{"compound": "Ti4GaAl3", "space_group": "Pmmm", "system": "(010) in-plane biaxial strain of +1.5%", "method": "MACE-MPA-0 (machine-learned potential)", "volume [Å³/atom]": 16.3}